First-principles data

With DFT (PBEsol), we obtain for trigonal B2NAs (space group No. 156) a compression modulus of 193 GPa.
With DFT-LDA, we obtain for hexagonal ordered WS0.5Se1.5 (space group No. 187) (uniaxial strain ε = -3% along [11-20]) an E(ε) − E(0) of 12.34 meV per atom and a σ (uniaxial, tension positive) of -7.318 GPa.
With MACE-MPA-0 (machine-learned potential), we obtain for hexagonal PdSe (space group No. 194) an enthalpy of formation of -0.3 eV/atom.
Calculations on rhombohedral AlB4N4P (space group No. 160) with PET-OMat-S (machine-learned potential) yield a lowest zone-centre optic mode frequency (negative when imaginary) of 153.5 cm⁻¹.
Calculations on cubic AlZn (space group No. 221) with PET-MAD-S 1.6 (machine-learned potential) yield a relative total energy (Cm phase taken as zero) of 110.6 meV per atom.
With r2SCAN meta-GGA, we obtain for cubic SnBaO3 (space group No. 221) a cell length a of 4.135 Å, a density of 7.139 g/cm3, an avg. NN distance rNN of 2.239 Å, a minimum first-shell coordination distance d_min of O of 2.068 Å and a first-shell O bond distance (max.) of 2.068 Å. Experiment gives it a = 4.117 Å (cubic) and a density of 7.238 g/cm³.
Calculations on C40 VSi2 (space group No. 181) with rev-vdW-DF2 yield a calculated E_gap of 0.0 eV. Experiment gives it a band gap of 0 eV (a metal, no gap).
With DFT (PBEsol), we obtain for orthorhombic Ti2PbSrO6 (space group No. 25) (biaxial ε∥ = +2.4%, (100) plane) a volume of 13 Å3/atom.